trigonal RbHgBiBr₆(11-20) (space group P312, trigonal), t_film = 14.6 Å by HSEsol => ionization energy 7.4 eV
Li₂O, (311)-oriented slab, about 14 Å thick, with copper in place of the outermost lithium by r2SCAN => ionization energy 3.4 eV
Sn2S3Te, sheet by HISS => ionization energy 6.7 eV
BeCu2Br4 (space group I-42m), (100) surface, 14.0 Å film by SCAN+rVV10 => ionization energy 5.8 eV
tetragonal Ba₂HfO₄(001) (space group I4/mmm, tetragonal), t_film = 6.7 Å by LDA => ionization energy 3.3 eV
double perovskite Sr₂YSbO₆(010), t_film = 5.9 Å by HSE06 => ionization energy 5.8 eV
ZrTiO4, (110) film, about 7 Å thick ({100} on the underlying tetragonal axes) by HSE06 => ionization energy 8.6 eV
tetragonal Cd₃SnSe₄(100) (space group I-42m, tetragonal), t_film = 12.5 Å by HSE06 => ionization energy 5.7 eV